Simulation summary

Calculations on Cd4ZnS5 (space group R3m) (temperature: 300, mass of: Zn, mass: 200.6) with Boltzmann equation in r²SCAN, with Zn's mass set to 200.6 yield a κ$_l$,avg (300 K, BTE, r2SCAN, mass of one element modified) of 6.12 W/(m·K), a lattice thermal conductivity along the most conductive direction at 300 K (BTE, r2SCAN, atomic mass of one element changed) of 6.47 W/(m·K), a lattice thermal conductivity along the least conductive direction at 300 K (BTE, r2SCAN, one element's atomic mass modified) of 5.42 W/(m·K), a lattice thermal conductivity anisotropy κ$_{max}$/κ$_{min}$ at 300 K with one element's mass changed (BTE, r2SCAN) of 1.19, an orientationally averaged lattice thermal conductivity κ$_l$ at 300 K with monoisotopic elements and mass substitution on one species (Peierls–Boltzmann equation, r2SCAN) of 6.36 W/(m·K) and a mean relative phonon linewidth at 300 K (BTE, r2SCAN, one element's mass changed) of 1.29 %.
With Boltzmann equation in r²SCAN, with Sn's mass set to 72.6, we obtain for Ca3 N3 Sn1 (space group R-3) (temperature: 300, mass of: Sn, mass: 72.6) a κ$_l$,avg (300 K, BTE, r2SCAN, mass of one element modified) of 4.36 W/(m·K), a lattice thermal conductivity along the most conductive direction at 300 K (BTE, r2SCAN, atomic mass of one element changed) of 4.78 W/(m·K), a lattice thermal conductivity along the least conductive direction at 300 K (BTE, r2SCAN, one element's atomic mass modified) of 3.52 W/(m·K), a lattice thermal conductivity anisotropy κ$_{max}$/κ$_{min}$ at 300 K with one element's mass changed (BTE, r2SCAN) of 1.36, an orientationally averaged lattice thermal conductivity κ$_l$ at 300 K with monoisotopic elements and mass substitution on one species (Peierls–Boltzmann equation, r2SCAN) of 4.38 W/(m·K) and a mean relative phonon linewidth at 300 K (BTE, r2SCAN, one element's mass changed) of 2.84 %.
With Boltzmann equation in r²SCAN+rVV10, with Hg's mass set to 112.4, we obtain for Ag2 Hg1 Sn1 Te4 (space group I-42m) (temperature: 300, mass of: Hg, mass: 112.4) (remark: without scattering by electrons) a κ$_l$,avg (300 K, BTE, r2SCAN, mass of one element modified) of 0.75 W/(m·K), a lattice thermal conductivity along the most conductive direction at 300 K (BTE, r2SCAN, atomic mass of one element changed) of 0.77 W/(m·K), a lattice thermal conductivity along the least conductive direction at 300 K (BTE, r2SCAN, one element's atomic mass modified) of 0.73 W/(m·K), a lattice thermal conductivity anisotropy κ$_{max}$/κ$_{min}$ at 300 K with one element's mass changed (BTE, r2SCAN) of 1.04, an orientationally averaged lattice thermal conductivity κ$_l$ at 300 K with monoisotopic elements and mass substitution on one species (Peierls–Boltzmann equation, r2SCAN) of 0.76 W/(m·K) and an a-axis lattice thermal conductivity κ$_{lat}$ at 300 K with mass substitution on one element (r2SCAN, phonon BTE) of 0.77 W/(m·K).
With Boltzmann equation in r²SCAN, with O's mass set to 300, we obtain for As1 Au1 O4 (space group C2/c) (temperature: 300, mass of: O, mass: 300.0) a κ$_l$,avg (300 K, BTE, r2SCAN, mass of one element modified) of 2.32 W/(m·K), a lattice thermal conductivity along the most conductive direction at 300 K (BTE, r2SCAN, atomic mass of one element changed) of 3.37 W/(m·K), a lattice thermal conductivity along the least conductive direction at 300 K (BTE, r2SCAN, one element's atomic mass modified) of 1.27 W/(m·K), a lattice thermal conductivity anisotropy κ$_{max}$/κ$_{min}$ at 300 K with one element's mass changed (BTE, r2SCAN) of 2.65, an orientationally averaged lattice thermal conductivity κ$_l$ at 300 K with monoisotopic elements and mass substitution on one species (Peierls–Boltzmann equation, r2SCAN) of 2.32 W/(m·K) and a mean relative phonon linewidth at 300 K (BTE, r2SCAN, one element's mass changed) of 1.36 %.
With Boltzmann equation in r²SCAN, with Mg's mass set to 65.4, we obtain for trirutile MgSb$_2$O$_6$ (temperature: 300, grain: 50, mass of: Mg, mass: 65.4) a κ$_l$,avg (300 K, BTE, r2SCAN, mass of one element modified) of 31.21 W/(m·K), a lattice thermal conductivity along the most conductive direction at 300 K (BTE, r2SCAN, atomic mass of one element changed) of 34.86 W/(m·K), a lattice thermal conductivity along the least conductive direction at 300 K (BTE, r2SCAN, one element's atomic mass modified) of 29.38 W/(m·K), a lattice thermal conductivity anisotropy κ$_{max}$/κ$_{min}$ at 300 K with one element's mass changed (BTE, r2SCAN) of 1.19, an orientationally averaged lattice thermal conductivity κ$_l$ at 300 K with monoisotopic elements and mass substitution on one species (Peierls–Boltzmann equation, r2SCAN) of 32.24 W/(m·K) and a mean relative phonon linewidth at 300 K (BTE, r2SCAN, one element's mass changed) of 0.78 %.
With Boltzmann equation in r²SCAN, with Sn's mass set to 28, we obtain for MgSnAsP (space group I212121) (temperature: 300, mass of: Sn, mass: 28.0) a κ$_l$,avg (300 K, BTE, r2SCAN, mass of one element modified) of 18.19 W/(m·K), a lattice thermal conductivity along the most conductive direction at 300 K (BTE, r2SCAN, atomic mass of one element changed) of 19.42 W/(m·K), a lattice thermal conductivity along the least conductive direction at 300 K (BTE, r2SCAN, one element's atomic mass modified) of 16.90 W/(m·K), a lattice thermal conductivity anisotropy κ$_{max}$/κ$_{min}$ at 300 K with one element's mass changed (BTE, r2SCAN) of 1.15, an orientationally averaged lattice thermal conductivity κ$_l$ at 300 K with monoisotopic elements and mass substitution on one species (Peierls–Boltzmann equation, r2SCAN) of 18.44 W/(m·K) and a mean relative phonon linewidth at 300 K (BTE, r2SCAN, one element's mass changed) of 0.65 %.
With Boltzmann equation in r²SCAN, with Na's mass set to 39.1, we obtain for NaYSe2 (space group R-3m) (temperature: 300, mass of: Na, mass: 39.1) a κ$_l$,avg (300 K, BTE, r2SCAN, mass of one element modified) of 3.46 W/(m·K), a lattice thermal conductivity along the most conductive direction at 300 K (BTE, r2SCAN, atomic mass of one element changed) of 4.42 W/(m·K), a lattice thermal conductivity along the least conductive direction at 300 K (BTE, r2SCAN, one element's atomic mass modified) of 1.54 W/(m·K), a lattice thermal conductivity anisotropy κ$_{max}$/κ$_{min}$ at 300 K with one element's mass changed (BTE, r2SCAN) of 2.86, an orientationally averaged lattice thermal conductivity κ$_l$ at 300 K with monoisotopic elements and mass substitution on one species (Peierls–Boltzmann equation, r2SCAN) of 3.50 W/(m·K) and a mean relative phonon linewidth at 300 K (BTE, r2SCAN, one element's mass changed) of 1.70 %.
With Boltzmann equation in r²SCAN, with O's mass set to 79, we obtain for Be1 O4 Zn3 (space group I-42m) (temperature: 300, mass of: O, mass: 79.0) a κ$_l$,avg (300 K, BTE, r2SCAN, mass of one element modified) of 22.07 W/(m·K), a lattice thermal conductivity along the most conductive direction at 300 K (BTE, r2SCAN, atomic mass of one element changed) of 23.00 W/(m·K), a lattice thermal conductivity along the least conductive direction at 300 K (BTE, r2SCAN, one element's atomic mass modified) of 20.21 W/(m·K), a lattice thermal conductivity anisotropy κ$_{max}$/κ$_{min}$ at 300 K with one element's mass changed (BTE, r2SCAN) of 1.14, an orientationally averaged lattice thermal conductivity κ$_l$ at 300 K with monoisotopic elements and mass substitution on one species (Peierls–Boltzmann equation, r2SCAN) of 22.68 W/(m·K) and a mean relative phonon linewidth at 300 K (BTE, r2SCAN, one element's mass changed) of 0.55 %.
Calculations on As1 Mg2 P3 Si2 (space group C2) (temperature: 300, mass of: As, mass: 31.0) with Boltzmann equation in r²SCAN, with As's mass set to 31 yield a κ$_l$,avg (300 K, BTE, r2SCAN, mass of one element modified) of 24.41 W/(m·K), a lattice thermal conductivity along the most conductive direction at 300 K (BTE, r2SCAN, atomic mass of one element changed) of 25.01 W/(m·K), a lattice thermal conductivity along the least conductive direction at 300 K (BTE, r2SCAN, one element's atomic mass modified) of 23.95 W/(m·K), a lattice thermal conductivity anisotropy κ$_{max}$/κ$_{min}$ at 300 K with one element's mass changed (BTE, r2SCAN) of 1.04, an orientationally averaged lattice thermal conductivity κ$_l$ at 300 K with monoisotopic elements and mass substitution on one species (Peierls–Boltzmann equation, r2SCAN) of 24.92 W/(m·K) and a mean relative phonon linewidth at 300 K (BTE, r2SCAN, one element's mass changed) of 0.62 %.
With Boltzmann equation in r²SCAN, with Pd's mass set to 28.1, we obtain for As2 K2 Pd1 (space group Cmcm) (temperature: 300, mass of: Pd, mass: 28.1) a κ$_l$,avg (300 K, BTE, r2SCAN, mass of one element modified) of 0.94 W/(m·K), a lattice thermal conductivity along the most conductive direction at 300 K (BTE, r2SCAN, atomic mass of one element changed) of 1.30 W/(m·K), a lattice thermal conductivity along the least conductive direction at 300 K (BTE, r2SCAN, one element's atomic mass modified) of 0.75 W/(m·K), a lattice thermal conductivity anisotropy κ$_{max}$/κ$_{min}$ at 300 K with one element's mass changed (BTE, r2SCAN) of 1.74, an orientationally averaged lattice thermal conductivity κ$_l$ at 300 K with monoisotopic elements and mass substitution on one species (Peierls–Boltzmann equation, r2SCAN) of 0.95 W/(m·K) and a mean relative phonon linewidth at 300 K (BTE, r2SCAN, one element's mass changed) of 4.41 %.
With Boltzmann equation in r²SCAN, with Sr's mass set to 30, we obtain for Nb8 O14 Sr1 (space group Pbam) (temperature: 300, mass of: Sr, mass: 30.0) a κ$_l$,avg (300 K, BTE, r2SCAN, mass of one element modified) of 4.70 W/(m·K), a lattice thermal conductivity along the most conductive direction at 300 K (BTE, r2SCAN, atomic mass of one element changed) of 6.26 W/(m·K), a lattice thermal conductivity along the least conductive direction at 300 K (BTE, r2SCAN, one element's atomic mass modified) of 3.50 W/(m·K), a lattice thermal conductivity anisotropy κ$_{max}$/κ$_{min}$ at 300 K with one element's mass changed (BTE, r2SCAN) of 1.79, an orientationally averaged lattice thermal conductivity κ$_l$ at 300 K with monoisotopic elements and mass substitution on one species (Peierls–Boltzmann equation, r2SCAN) of 4.73 W/(m·K) and a mean relative phonon linewidth at 300 K (BTE, r2SCAN, one element's mass changed) of 1.67 %.
Calculations on orthorhombic ZnSiN2 (space group Pna21) (temperature: 300, mass of: Si, mass: 72.6) with Boltzmann equation in r²SCAN, with Si's mass set to 72.6 yield a κ$_l$,avg (300 K, BTE, r2SCAN, mass of one element modified) of 58.90 W/(m·K), a lattice thermal conductivity along the most conductive direction at 300 K (BTE, r2SCAN, atomic mass of one element changed) of 64.06 W/(m·K), a lattice thermal conductivity along the least conductive direction at 300 K (BTE, r2SCAN, one element's atomic mass modified) of 54.28 W/(m·K), a lattice thermal conductivity anisotropy κ$_{max}$/κ$_{min}$ at 300 K with one element's mass changed (BTE, r2SCAN) of 1.18, an orientationally averaged lattice thermal conductivity κ$_l$ at 300 K with monoisotopic elements and mass substitution on one species (Peierls–Boltzmann equation, r2SCAN) of 61.64 W/(m·K) and a mean relative phonon linewidth at 300 K (BTE, r2SCAN, one element's mass changed) of 0.70 %.